{"formula": "three-step thermal ALD of Ir on the Ir(111) surface with sequential IrH(PF₃)₄, NH₃ and H₂ exposures", "case": "doses: 10 Pa for 2 s then 100 Pa for 10 s then 100 Pa for 10 s, with 5 s purges", "xc": "a mean-field microkinetic model on r2SCAN+rVV10//rev-vdW-DF2 (worse than guessing on published processes)", "remark": "this model missed its lab check; self-limited growth; the precursor alone deposits more if its residues can form a compound; growth that counts as self-limited may still rise with the dose", "net areal density of Ir atoms added per cycle at 400 °C [atoms/nm²]": 0.48}